ZnLaSb2 (P4/nmm, #129); r²SCAN+rVV10; formation enthalpy -0.77 eV per atom
KBa2PdH5 (I4/mcm); r²SCAN; formation enthalpy -0.51 eV per atom
cotunnite-type calcium hydride (Pnma, #62); r²SCAN; formation enthalpy -0.67 eV per atom [measured: formation enthalpy = -186.2 kJ/mol, or -0.6433 eV/atom (298 K)]
Eu2PI (R-3m, #166); r²SCAN+rVV10; formation enthalpy -1.68 eV per atom
dibasic calcium phosphate (Cc, #9); GGA-PBEsol; formation enthalpy -2.45 eV per atom [measured: CaHPO4 (P-1): formation enthalpy = -435.2 kcal/mol (298 K)]
LiYPtSn (F-43m); r²SCAN; formation enthalpy -0.99 eV per atom
YAlF6 (R-3); r²SCAN+rVV10; formation enthalpy -4.16 eV per atom
PtBaRaK (P3m1, #156); r²SCAN; formation enthalpy -0.51 eV per atom
Be2AlCN (P63/mmc); r²SCAN; formation enthalpy -0.71 eV per atom
AlScCO (R-3m, #166); r²SCAN+rVV10; formation enthalpy -1.79 eV per atom
TiBiO3Cl (C2/m, #12); r²SCAN+rVV10; formation enthalpy -2.40 eV per atom
Bi3Pt2Sb (R-3, #148); r²SCAN+rVV10; formation enthalpy -0.32 eV per atom
KNaSO4 (P-3m1); r²SCAN; formation enthalpy -1.98 eV per atom
TiWRu2P2 (P21/m); r²SCAN; formation enthalpy -0.74 eV per atom
CuCr2O7 (C2/c); r²SCAN+U; formation enthalpy -1.43 eV per atom
zinc chromate (Cmcm, #63); r²SCAN+rVV10; formation enthalpy -1.81 eV per atom
RbSiF5 (Pnma, #62); r²SCAN; formation enthalpy -3.40 eV per atom
Cs8Sb2O9 (P-1, #2); GGA-PBE; formation enthalpy -1.44 eV per atom
Pd2LaGe (Pnma, #62); r²SCAN+rVV10; formation enthalpy -0.92 eV per atom
Au4ThCs (R3m, #160); r²SCAN; formation enthalpy -0.53 eV per atom
W4TcP5 (C2); r²SCAN; formation enthalpy -0.44 eV per atom
Pt3Ba (I41/amd, #141); r²SCAN; formation enthalpy -0.66 eV per atom
ScInP2O8 (I-4m2, #119); r²SCAN; formation enthalpy -2.69 eV per atom
Ir3Pa2Sr (Cmcm, #63); r²SCAN; formation enthalpy -0.77 eV per atom